DFT results

HSE06 run on monoclinic Co2VNbGe2 (space group No. 6), neutral Nb on the vanadium site (Nb_V) (site 2 of 4), 48-atom host supercell finished: average outward displacement of the defect's nearest neighbors = 0.057 Å, largest displacement magnitude among host-lattice atoms = 0.063 Å
r2SCAN run on AgGa2Al5 (space group C2/m), neutral Ag-on-Al antisite (site 4 of 4), 32-atom cell finished: average outward displacement of the defect's nearest neighbors = 0.009 Å, largest displacement magnitude among host-lattice atoms = 0.045 Å
r2SCAN run on BaCaBiBr (space group R-3m), neutral Ca vacancy, 32-atom cell finished: average outward displacement of the defect's nearest neighbors = 0.110 Å, largest displacement magnitude among host-lattice atoms = 0.168 Å
r2SCAN run on In4AsSb3 (space group P3m1), neutral In vacancy (site 1 of 4), 32-atom cell finished: average outward displacement of the defect's nearest neighbors = -0.176 Å, largest displacement magnitude among host-lattice atoms = 0.446 Å
r2SCAN run on rhombohedral Nb5C4N (space group No. 166), neutral N on the C site (N_C) (site 2 of 2), 40-atom host supercell finished: average outward displacement of the defect's nearest neighbors = 0.041 Å, largest displacement magnitude among host-lattice atoms = 0.049 Å
PBEsol run on NpOSe (space group P4/nmm), neutral O vacancy, 24-atom cell finished: average outward displacement of the defect's nearest neighbors = 0.099 Å, largest displacement magnitude among host-lattice atoms = 0.111 Å
r2SCAN run on trigonal In3AgAuPdY3 (space group No. 143), neutral Y on the In site (Y_In), 27-atom host supercell finished: average outward displacement of the defect's nearest neighbors = 0.076 Å, largest displacement magnitude among host-lattice atoms = 0.267 Å
r2SCAN run on hexagonal Zn2Sc (space group No. 189), neutral missing Zn atom (v_Zn) (next to 3 Sc and 6 Zn), 27-atom host supercell finished: average outward displacement of the defect's nearest neighbors = -0.079 Å, largest displacement magnitude among host-lattice atoms = 0.099 Å
r2SCAN run on Al3As2Sb (space group P63mc), neutral Al vacancy (next to 4 As), 48-atom cell finished: average outward displacement of the defect's nearest neighbors = -0.057 Å, largest displacement magnitude among host-lattice atoms = 0.125 Å
r2SCAN run on monoclinic Pt4RuLa7 (space group No. 8), neutral missing La atom (v_La) (site 1 of 7), 36-atom host supercell finished: average outward displacement of the defect's nearest neighbors = -0.803 Å, largest displacement magnitude among host-lattice atoms = 1.996 Å
r2SCAN run on cubic Ni4RhTa (space group No. 216), neutral Rh on the Ni site (Rh_Ni), 24-atom host supercell finished: average outward displacement of the defect's nearest neighbors = 0.042 Å, largest displacement magnitude among host-lattice atoms = 0.047 Å
PBEsol run on CuIn4MnSe8 (space group R3m), neutral In vacancy (6-fold site), 28-atom cell finished: average outward displacement of the defect's nearest neighbors = -0.124 Å, largest displacement magnitude among host-lattice atoms = 0.968 Å
PBEsol run on trigonal ZnCdMg2S4 (space group No. 156), neutral missing S atom (v_S) (site 4 of 8), 48-atom host supercell finished: average outward displacement of the defect's nearest neighbors = -0.168 Å, largest displacement magnitude among host-lattice atoms = 0.927 Å
r²SCAN+D3(BJ) run on In7GaSe8 (space group P3m1), neutral Se vacancy (site 8 of 8), 48-atom cell finished: average outward displacement of the defect's nearest neighbors = -0.383 Å, largest displacement magnitude among host-lattice atoms = 0.385 Å
r2SCAN run on CaZnGe (space group P-6m2), neutral Zn vacancy (site 1 of 2), 36-atom cell finished: average outward displacement of the defect's nearest neighbors = -0.043 Å, largest displacement magnitude among host-lattice atoms = 0.101 Å
r²SCAN+rVV10 run on rhombohedral ordered MoSe1.5Te0.5 (space group No. 160), neutral missing Te atom (v_Te), 24-atom host supercell finished: average outward displacement of the defect's nearest neighbors = -0.078 Å, largest displacement magnitude among host-lattice atoms = 0.097 Å
r2SCAN run on tetragonal Zn2CuPt2Ti2Mg (space group No. 115), neutral missing Pt atom (v_Pt) (8-fold site), 32-atom host supercell finished: average outward displacement of the defect's nearest neighbors = -0.106 Å, largest displacement magnitude among host-lattice atoms = 0.120 Å
r2SCAN run on SnGe13 (space group Imm2), neutral Ge vacancy (site 1 of 7), 28-atom cell finished: average outward displacement of the defect's nearest neighbors = -0.567 Å, largest displacement magnitude among host-lattice atoms = 2.219 Å
r2SCAN run on CaCuBN (space group P4/nmm), neutral B vacancy, 32-atom cell finished: average outward displacement of the defect's nearest neighbors = 0.096 Å, largest displacement magnitude among host-lattice atoms = 0.102 Å
r2SCAN run on tetragonal Ga4NiPt3La2 (space group No. 115), neutral Ni on the Pt site (Ni_Pt) (4-fold site), 30-atom host supercell finished: average outward displacement of the defect's nearest neighbors = -0.128 Å, largest displacement magnitude among host-lattice atoms = 0.147 Å
r2SCAN run on monoclinic Zr2Hf4CN5 (space group No. 12), neutral missing Hf atom (v_Hf), 36-atom host supercell finished: average outward displacement of the defect's nearest neighbors = 0.111 Å, largest displacement magnitude among host-lattice atoms = 0.135 Å
r2SCAN run on ScZnGa5 (space group P4/mmm), neutral Zn vacancy, 28-atom cell finished: average outward displacement of the defect's nearest neighbors = -0.215 Å, largest displacement magnitude among host-lattice atoms = 0.217 Å
r2SCAN run on tetragonal CuIr2Ta (space group No. 139), neutral missing Cu atom (v_Cu), 32-atom host supercell finished: average outward displacement of the defect's nearest neighbors = -0.019 Å, largest displacement magnitude among host-lattice atoms = 0.038 Å
r2SCAN run on orthorhombic Lu5Si3O (space group No. 69), neutral missing Lu atom (v_Lu) (17-fold site), 36-atom host supercell finished: average outward displacement of the defect's nearest neighbors = 0.179 Å, largest displacement magnitude among host-lattice atoms = 0.268 Å
r²SCAN+D3(BJ) run on trigonal SnHfSe2Te2 (space group No. 164), neutral Sn on the Hf site (Sn_Hf), 24-atom host supercell finished: average outward displacement of the defect's nearest neighbors = 0.063 Å, largest displacement magnitude among host-lattice atoms = 0.066 Å
r2SCAN run on tetragonal In8RhSc2 (space group No. 123), neutral missing In atom (v_In) (site 2 of 3), 33-atom host supercell finished: average outward displacement of the defect's nearest neighbors = -0.068 Å, largest displacement magnitude among host-lattice atoms = 0.135 Å
PBEsol run on L12 InSc3, neutral missing Sc atom (v_Sc), 32-atom host supercell finished: average outward displacement of the defect's nearest neighbors = -0.052 Å, largest displacement magnitude among host-lattice atoms = 0.117 Å
r2SCAN run on orthorhombic MoY3C3 (space group No. 63), neutral Mo on the Y site (Mo_Y) (site 1 of 2), 28-atom host supercell finished: average outward displacement of the defect's nearest neighbors = -0.139 Å, largest displacement magnitude among host-lattice atoms = 0.333 Å
r2SCAN run on trigonal ordered Ta1.75Nb0.25N (space group No. 156), neutral missing Ta atom (v_Ta) (site 2 of 7), 48-atom host supercell finished: average outward displacement of the defect's nearest neighbors = 0.034 Å, largest displacement magnitude among host-lattice atoms = 0.079 Å
r2SCAN run on rhombohedral Zn5Cd2S6Se (space group No. 160), neutral Cd on the Zn site (Cd_Zn) (site 1 of 5), 42-atom host supercell finished: average outward displacement of the defect's nearest neighbors = 0.156 Å, largest displacement magnitude among host-lattice atoms = 0.158 Å
r2SCAN run on ScPd5In2 (space group I4/mmm), neutral In-on-Sc antisite, 32-atom cell finished: average outward displacement of the defect's nearest neighbors = 0.011 Å, largest displacement magnitude among host-lattice atoms = 0.054 Å
r2SCAN run on tetragonal AlZnBa4 (space group No. 123), neutral missing Zn atom (v_Zn), 24-atom host supercell finished: average outward displacement of the defect's nearest neighbors = 0.047 Å, largest displacement magnitude among host-lattice atoms = 0.050 Å